DFT results

Crystal, Symmetry, Case, Method, Remark, Diffusion activation energy at constant vacancy concentration [eV]
molybdenum mononitride, "Pnma, No. 62", "vacancy-mediated migration of platinum, substituting for Mo, with an Mo vacancy partner, cell setting b < c < a", optB86b-vdW on r2SCAN geometries, "the same calculation in r2SCAN missed its lab check; the perfect host can distort, which makes this less sure; a structure wasn't relaxed in its final electronic state", 2.28